DFT results

r2SCAN predicts that Sc6Ga2Al in P-62m has a density of states at the Fermi level of 0.51 per eV per atom.

r2SCAN gives Mg2Cu5Ga4 in Fmmm a Cu-3d N(E_F) per eV per Cu atom of 0.079, a Ga-4s N(E_F) per eV per Ga atom of 0.073 and a Ga-4p N(E_F) per eV per Ga atom of 0.34.

r2SCAN+rVV10 predicts that Ba2SbAt in R-3m has a Ba 5p electron count per atom (filled states) of 6.0, a barycentre of the filled part of the Ba 5p band referenced to the valence band edge E_v of -13.23 eV, a Sb 5s electron count per atom (filled states) of 1.8, a barycentre of the filled part of the Sb 5s band referenced to the valence band edge E_v of -7.22 eV, a Sb 5p electron count per atom (filled states) of 5.0 and a barycentre of the filled part of the Sb 5p band referenced to the valence band edge E_v of -0.38 eV.

r2SCAN with spin–orbit coupling predicts that SrYAgTe2S in Cmcm has an energy separation of the spin-split valence bands of 0.00 meV, a spin-splitting coefficient α_VB of 0.00 eV Å, a conduction-band spin splitting of 0.00 meV and a spin-splitting strength α in the conduction band of 0.00 eV Å.

r2SCAN predicts that Bi2Cu2HfO4Se2 in I4/mmm has a m* of holes parallel to the (001) plane of 0.85 m0 and a m_h* along c of 0.99 m0.

HSE06 predicts that Rb3CdF6 in P2_1/c has a maximum absolute local magnetic moment on Cd (atomic-sphere integration) of 0.23 μB and a maximum absolute local magnetic moment on F (atomic-sphere integration) of 0.22 μB.

r2SCAN gives La2PdAuZn4 in Amm2 an absorptive part of the interband relative permittivity at 3 eV of 12 and an absorptive part of the interband relative permittivity at 5 eV of 6.3.

r2SCAN gives Ga3Al2P3S3 in Pmm2 a hull distance of 37 meV/atom, a cohesive energy per atom of 3.97 eV/atom and a crystal density of 3.22 g/cm3.

r2SCAN+rVV10 gives C19H10AuClF4NPS in P-1 a volume per atom of 12.0 Å^3/atom.

r2SCAN predicts that NdPdAs in P6_3/mmc has an average interband contribution to Im(ε) in the 800–2500 nm range of 10.

r2SCAN gives CrAu7 in Fm-3m an Au–Au nearest-neighbor distance of 2.90 Å and a nearest-neighbour bond length d(Cr–Au) of 2.90 Å.

r2SCAN gives K3YIn2O6 in C2/m a mean net atomic charge of K from Bader analysis of 0.81 e, a mean net atomic charge of Y from Bader analysis of 2.20 e, a mean net atomic charge of In from Bader analysis of 1.86 e and a mean net atomic charge of O from Bader analysis of -1.39 e.

r2SCAN+U predicts that Ti2V2O7 in C2/m has a conduction-band density-of-states effective mass of 10 m0, an effective density of states at the conduction band edge at 300 K of 8e+20 cm^-3, an energy of the next same-spin conduction band above the lowest conduction band of 0.00 eV, a hole effective mass m_h* of 8.2 m0, a density of states effective mass of holes of 7.5 m0 and an effective density of states for holes at T = 300 K of 5.2e+20 cm^-3.

HSE06 predicts that SnIBr in P3m1 has a calculated electronic band gap of 2.58 eV.

r2SCAN gives CaIrIn2Ga2 in Pmma an intensity reflection coefficient at 450 nm of 59 %, an intensity reflection coefficient at 550 nm of 59 %, an intensity reflection coefficient at 633 nm of 55 % and an intensity reflection coefficient at 650 nm of 54 %.

r2SCAN+U+rVV10 predicts that RbCaVBr6 in P312 has a hull distance of 48 meV/atom and a crystal density of 3.44 g/cm3.